| compound | symmetry | method | energy of formation [eV/atom] |
|---|---|---|---|
| Gd2GeBr2 | P-3m1 | r²SCAN+rVV10 | -1.64 |
| Tl3CeTe3 | P21/m, No. 11 | r²SCAN+rVV10 | -0.81 |
| CaZnAsBr | R-3m | r²SCAN+rVV10 | -1.36 |
| Tl2NiI6 | C2/m, No. 12 | r²SCAN+U+rVV10 | -0.31 |
| NaSc3Cl8 | R-3m, No. 166 | r²SCAN+rVV10 | -2.32 |
| Tl3Pb2Br8 | C2/m | r²SCAN+rVV10 | -0.84 |
| PtAg3 | P4/mmm, No. 123 | r²SCAN | -0.01 |
| Hf3ZrSb2P2 | P3m1 | r²SCAN | -1.15 |
| Na2Hf2SnTe6 | C2/m, No. 12 | r²SCAN+rVV10 | -0.90 |
| Rh2Pt4Sb | C2/m | r²SCAN | -0.13 |
| half-Heusler copper manganese antimonide | - | r²SCAN | -0.13 |
| Hf3NiPt2GaAl2 | Amm2, No. 38 | r²SCAN | -0.95 |
| Rh3SnB | R-3m, No. 166 | r²SCAN | -0.41 |
| Sc2AgAl9 | P4/mmm, No. 123 | r²SCAN | -0.27 |
| K2TiF8 | C2/m, No. 12 | r²SCAN | -2.88 |
| SrCa2Mg3 | P4/mmm | r²SCAN | -0.07 |
| SrScPd2 | P4/mmm | r²SCAN | -0.72 |
| Fe(C3H6O)2(SCN)2 | P-1, No. 2 | r²SCAN+rVV10 | -0.23 |
| MnSn2TeO8 | Cmmm | r²SCAN+U | -1.71 |
| CaMg2NpO6 | R3, No. 146 | r²SCAN+U | -3.07 |
| SrAlSi | I41md, No. 109 | r²SCAN | -0.42 |
| Cs3BSe3O12 | P21/c, No. 14 | r²SCAN | -1.40 |
| PbCuCmSe3 | Cmcm, No. 63 | r²SCAN+rVV10 | -1.12 |
| Ta3MoCo2 | Fmm2 | r²SCAN | -0.12 |